Within HISS, the (101) surface of ZrW4Mo5 (space group P4/mmm) (6.2 Å film) (remark: doubtful) is found to have an average DOS within approximately ±0.2 eV of the Fermi level of 0.537 states/eV per atom.

A neutral missing gallium atom (VGa) (site 3 of 3) in ordered Ga₀.₇₅Al₀.₂₅N (space group R3m) (pure-element reservoirs, 32-atom supercell) was studied in r2SCAN meta-GGA, where its energy of formation equals 7.2 eV.

A sheet of Sn4PtS8Se2 (space group Cm) (1 layer) was studied in HSE06+D3(BJ), where its CBM depth below vacuum equals 4.7 eV.

A neutral missing yttrium atom (VY) (site 1 of 2) in La₃LuO₉Y₂ (space group P3m1) (cell size N_atoms = 30) was studied in r2SCAN+D3(BJ), where its total magnetization of the cell equals 2.994 Bohr magnetons and its highest spin magnetic moment among all atomic sites equals 0.494 Bohr magnetons.

Within r2SCAN meta-GGA, the (110) surface of HHfN (space group F4̄3m) (slab thickness = 10.4 Å) is found to have a VBM depth below vacuum of 4.7 eV.

Within HSE06 hybrid DFT, the (010) surface of F₅Rb₂Ti (space group Immm) (slab thickness = 9.5 Å) (remark: doubtful) is found to have a theoretical E_g of 0.4 eV.

The (100) surface of CaRuIrSi2 (space group I-4m2) (8.2 Å film) was studied in v2-sregTM, where its average DOS within approximately ±0.2 eV of the Fermi level equals 0.548 states/eV per atom.

Aluminum-site cadmium (CdAl) (site 2 of 2) in Al₃La₉N₂ (space group P3̄m1) (1/6 substitution) was studied in r2SCAN+SOC, where its average DOS within approximately ±0.4 eV of the Fermi level equals 0.837 states/eV per atom.

Within SCAN+rVV10, a neutral Cd vacancy in Mg3Cd2ZnTe6 (space group P-4m2) (48-atom cell) (remark: doubtful: the moment doesn't fit the electron count, so bands are partly filled on this k-mesh) is found to have a theoretical maximum gap around the Fermi energy of 1.397 eV and a theoretical HOMO-LUMO energy gap ΔE_HL of 0.000 eV.

Within MACE-MPA-0 (machine-learned potential), iron-site osmium (Os_Fe) in FeIrPtV (space group Pmmm) (1/8 substitution) is found to have an energy of substitution of 0.1 eV.

The (010) surface of GeLa₆S₂Te₃ (space group C2/m) (slab thickness = 19.3 Å) was studied in r2SCAN meta-GGA, where its average nearest-neighbour interatomic distance equals 3.026 angstrom, its slab thickness between the outermost nuclei equals 17.87 angstrom and its min. internuclear distance equals 2.896 angstrom.

Within DFT (PBEsol), N₅OZr₆ (space group C2/m) is found to have an average DOS within approximately ±0.4 eV of the Fermi level of 0.349 states/eV per atom.

Within BLYP, a (010) film of Al₃CuRu₂ (t_film ≈ 12 Å, surface ∥ parent {110}_cubic, outermost Ru → W) is found to have an average DOS within approximately ±0.2 eV of the Fermi level of 0.452 states/eV per atom.

Within vdW-DF-C09, the (001) surface of Cu₃PtZn (space group C2/m) (slab thickness = 16.5 Å) is found to have a γ_surf of 2.1 J/m2.

Ag₃Au₃Hf₄Pd₂ (space group I4mm) was studied in MACE-MPA-0 (machine-learned potential), where its v_t (polycrystal) equals 1.587 km s⁻¹ and its θ_D from elastic constants equals 202.8 K.

Within r2SCAN meta-GGA, carbon-site fluorine (FC) (6-fold site) in Al₆C₃N₂ (space group R3̄m) (1/12 substitution) is found to have an a-axis length of 3.283 angstrom, a unit cell dimension c of 40.29 angstrom and a relative change in mean atomic volume of 1.361 %.